{"compound": "VGe", "space_group": "P213", "method": "r2SCAN", "softest optical mode frequency at q = 0 (negative if unstable) [cm^-1]": 122.3}
{"compound": "half-Heusler TiCoAs", "system": "pressure: 12 GPa", "method": "PBEsol", "softest optical mode frequency at q = 0 (negative if unstable) [cm^-1]": 286.1}
{"compound": "Na₂ScO₆Br", "space_group": "R3̄", "method": "MACE-MPA-0 (machine-learned potential)", "softest optical mode frequency at q = 0 (negative if unstable) [cm^-1]": 56.61}
{"compound": "Tl₂CdPbBr₆", "space_group": "R3", "method": "SevenNet-l3i5 (machine-learned potential)", "softest optical mode frequency at q = 0 (negative if unstable) [cm^-1]": 27.15}
{"compound": "Cu2SnSiO6", "space_group": "Pmm2", "method": "HISS", "remark": "not the ground state", "softest optical mode frequency at q = 0 (negative if unstable) [cm^-1]": 28.04}
{"compound": "PtNi₂Al", "space_group": "I4̄m2", "method": "HSE06", "softest optical mode frequency at q = 0 (negative if unstable) [cm^-1]": -140.5}
{"compound": "SnSe", "space_group": "P63mc", "system": "on the lattice of GeSe", "method": "r²SCAN+rVV10", "softest optical mode frequency at q = 0 (negative if unstable) [cm^-1]": 33.47}
{"compound": "BaHf₂As₂", "space_group": "I4/mmm", "method": "PBEsol", "softest optical mode frequency at q = 0 (negative if unstable) [cm^-1]": 72.21, "300 K lattice-scattering resistivity in the basal plane [micro-ohm cm]": 35.68, "c-axis electron-phonon resistivity at room temperature [micro-ohm cm]": 64.16, "electron-phonon coupling constant λ": 0.616, "electron MFP at room temperature [nm]": 3.722}
{"compound": "ZrNbV4", "space_group": "F-43m", "system": "+0.5% uniaxial strain along [111]", "method": "r2SCAN", "softest optical mode frequency at q = 0 (negative if unstable) [cm^-1]": 154.3}
{"compound": "TiPdPtGa", "space_group": "F-43m", "method": "PBEsol", "softest optical mode frequency at q = 0 (negative if unstable) [cm^-1]": 52.99}
{"compound": "rock-salt InP", "space_group": "Fm-3m", "system": "-0.75% uniaxial strain along [111]", "method": "PBEsol", "softest optical mode frequency at q = 0 (negative if unstable) [cm^-1]": 173.8}
{"compound": "A15 V₃Au", "system": "+1.2% isotropic strain within the (001) plane", "method": "HSE06", "softest optical mode frequency at q = 0 (negative if unstable) [cm^-1]": 101.2}
{"compound": "Ga₄InAl₂N₇", "space_group": "R3m", "method": "r2SCAN", "softest optical mode frequency at q = 0 (negative if unstable) [cm^-1]": 76.30, "κ_L along the c axis at room temperature [W m-1 K-1]": 7.618}
{"compound": "NaY2AgSe4", "space_group": "P2/m", "system": "-3% uniaxial strain along [010], other dimensions held", "method": "PBEsol", "softest optical mode frequency at q = 0 (negative if unstable) [cm^-1]": -27.03}
{"compound": "Ga₇P₂As₃Sb₂", "space_group": "R3m", "method": "PET-MAD-S 1.6 (machine-learned potential)", "softest optical mode frequency at q = 0 (negative if unstable) [cm^-1]": 33.58}
{"compound": "tetragonal LaVO₄", "space_group": "I4₁/amd", "system": "pressure: 1.5 GPa", "method": "r2SCAN", "softest optical mode frequency at q = 0 (negative if unstable) [cm^-1]": 71.29, "average ε_∞": 3.941, "long-wavelength index of refraction (isotropic average)": 1.985, "Δn (n_e − n_o)": 0.202}